DFT results

Ga2PSb in R3m was studied in GGA-PBE, where its lattice constant a equals 4.146 Å and its cell parameter along the c axis equals 20.39 Å. Within optB88-vdW, a (112̄0) slab of hexagonal MgPb₃ in P6̄m2 (film thickness 5.3 Å) is found to have a theoretical E_gap of 0.0 eV. Within GGA-PBEsol, orthorhombic CoPtSi₂ in Pmc2₁ is found to have a heat of formation of -0.7 eV per atom. Within WC, the (10-10) surface of w-BN in P63mc (11.0 Å film) (remark: doubtful: it includes the strain energy of another functional's geometry) is found to have a surface energy per unit area of 2.2 J/m^2.